DFT results

Compound & Symmetry & System & Theory & Remark & Surface energy [J/m²] \\
\hline
Al2MnGe & #63 & (001) surface, film thickness 3.9 Å & PBEsol+SOC & - & 1.79 \\
monoclinic Bi2Rh & - & (001) surface, film thickness 12.3 Å & r2SCAN+D3(BJ)-ATM & - & 0.95 \\
Hf2Co3Al & P63/mmc & (10-10) surface, 8.7 Å film & SevenNet-l3i5 (machine-learned potential) & - & 2.13 \\
Zn4Cu2Y3 & #12 & (001) surface, film thickness 22.7 Å & HSE06 & doubtful: it includes the strain energy of another functional's geometry & 1.03 \\
Ti2NbHfO8 & #65 & (100) surface, film thickness 9.9 Å & PBEsol & - & 0.99 \\
CuAg4 & #166 & (10-11) surface, film thickness 9.8 Å & LDA & doubtful: it includes the strain energy of another functional's geometry & 1.38 \\
Fe4ScP2 & #136 & (001) surface, film thickness 8.8 Å & HSE06 & doubtful: it includes the strain energy of another functional's geometry & 1.48 \\
rock-salt lead telluride & - & (110) surface, film thickness 9.1 Å & PBEsol & - & 0.32 \\
Ag2Cu3 & R-3m & (10-11) surface, 9.4 Å film & r²SCAN & - & 1.13 \\
AgTiZr & #129 & (001) surface, film thickness 9.3 Å & r2SCAN+D3(BJ)-ATM & - & 1.62 \\
InAuPd4 & #12 & (100) surface, film thickness 16.8 Å & PET-MAD-S 1.6 (machine-learned potential) & - & 1.60 \\
AgBGeO4 & #82 & (100) surface, film thickness 12.1 Å & MACE-MPA-0+D3(BJ) (machine-learned potential) & - & 1.23 \\
Sr2Cu2ZnO2Se2 & I4/mmm & (100) surface, 6.0 Å film & r2SCAN+D3(BJ)-ATM & - & 1.03 \\
Mo2V7 & #12 & (100) surface, film thickness 13.5 Å & HSE06 & doubtful: it includes the strain energy of another functional's geometry & 2.98 \\
SnAg5 & #65 & (010) surface, film thickness 6.0 Å & MACE-MPA-0 (machine-learned potential) & - & 0.90 \\
Bi2AgO3F & #11 & (010) surface, film thickness 3.5 Å & r2SCAN+D4 & - & 0.44 \\